With r²SCAN, we obtain for MnCo₇ in P4/mmm (remark: doubtful) a highest Γ-point phonon frequency of the simulation cell of 311.9 cm⁻¹. With rVV10, we obtain for LaTeCl in Pmmn a highest Γ-point phonon frequency of the simulation cell of 201.8 cm⁻¹.